{"compound": "W on Si's site near the interface of SiO2 on Si(001) (model 3)", "system": "1.4 Å into the amorphous SiO2 from interface 2, at a site bonded to 4 O", "method": "HISS", "remark": "one site in one model; not converged with the cell's size; the same calculation in HSE06 missed its lab check", "effective correlation energy U (negative for negative-U behavior), charge state +1 [eV]": 1.19}